{"formula": "interstitial H in amorphous In-Hf oxide (In:Hf = 5:1)", "case": "mean over sites", "xc": "r2SCAN meta-GGA", "remark": "a learned potential made the glass; not checked against measurements; some of its traps are shallow in r2SCAN, and may ionise in a larger cell", "energy as a hydroxyl beside two trapped electrons less that as a hydride (charge -1) [eV]": -0.37}